Task: estimate the PET-MAD-S 1.6+D3(BJ) (machine-learned potential) result for the (100) surface of GaAl4As4Sb [I-4m2] (8.2 Å film).
Answer: surface energy 0.9 J/m²

Task: estimate the DFT-HSE06 result for the (100) surface of LaCoGeN [P4/nmm] (7.6 Å film) (remark: doubtful: it includes the strain energy of another functional's geometry).
Answer: surface energy 1.5 J/m²